Calculated properties

rhombohedral LiNbO$_{3}$ (space group #161), under biaxial strain of -1.2% in the (11$\bar{2}$0) plane by DFT-PBE -> energy relative to the unstrained cell 2.411 meV/atom, mean in-plane stress, positive in tension -2.828 GPa